Calculated properties

| Crystal | Space group | Case | Theory | Result |
|---|---|---|---|---|
| Zn2HgS2Se | Imm2 | - | r2SCAN | cell volume per atom 22.6 Å³/atom |
| CuNiIrBa | R3m | +1.6% biaxial strain in the (0001) plane, other dimensions held | r2SCAN | frequency of the lowest Γ-point optical mode (negative values denote imaginary frequencies) 43.59 1/cm |
| Cs3SbS3 | R3m | - | r2SCAN | low-frequency dielectric constant 8.5 |
| ordered Cs0.5K0.5ZnP | P-3m1 | - | PBEsol | compression modulus 40 GPa |
| Ga2NP | Pmn21 | - | HISS | calculated smallest direct gap 0.789 eV |
| W2IrRu | P4/mmm | - | LDA | cell volume per atom 14.4 Å³/atom |
| MoAsP | Pmn21 | - | PET-OMAD-S (machine-learned potential) | highest Γ-point phonon frequency of the simulation cell 435.4 1/cm; ΔE_mix vs. P-6m2 MoAs2 and P-6m2 MoP2 -1.096 meV per atom |
| Hf2ZrC2N | I4mm | - | r2SCAN | D(E) averaged from about 0.2 eV below to about 0.2 eV above EF 0.193 states/eV per atom; direction-averaged ωp 5.599 eV; free-carrier plasma energy in the ab plane 5.693 eV; free-carrier plasma energy in the c direction 5.407 eV; orientationally averaged ρλ figure of merit 13.91 10⁻¹⁶ Ω m²; ab-plane ρ × λ 13.46 10⁻¹⁶ Ω m² |
| 1T-HfSe2 | P-3m1 | +1% uniaxial strain along [0001] | rev-vdW-DF2 | energy relative to the unstrained structure -0.053 meV per atom; σ (uniaxial, tension positive) 0.328 GPa |
| ScY2MgC | P4/mmm | - | PET-MAD-S 1.6 (machine-learned potential) | Voigt–Reuss–Hill shear modulus 53.78 GPa; VRH Young's modulus 130.9 GPa; second-order elastic constant C11 155.8 GPa; second-order elastic constant C12 21.75 GPa; second-order elastic constant C13 45.56 GPa; second-order elastic constant C33 159.7 GPa |
| ordered Zn0.25Hg0.75Te | Amm2 | - | HISS | calculated smallest direct gap 0.819 eV |
| Zr3Sr2O8 | C2/m | - | rVV10 | directional harmonic mean hole mass ⟨1/mh*⟩⁻¹ 2.233 mₑ |
| AlPt2Fe2 | C2/m | - | EAM (force field) | compression modulus 184 GPa |
| Ga3V2Ti | Cmmm | -1.2% uniaxial strain along [010] | PET-OMAD-S (machine-learned potential) | frequency of the lowest Γ-point optical mode (negative values denote imaginary frequencies) 162.8 1/cm |
| ZrSe5 | Cmcm | -1.6% uniaxial strain along [001] | r²SCAN+D3(BJ) | energy relative to the unstrained structure 1.565 meV per atom; σ (uniaxial, tension positive) -1.212 GPa |
| Hf2SrCa2O7 | I4/mmm | - | PBEsol | electron band mass 0.49 mₑ |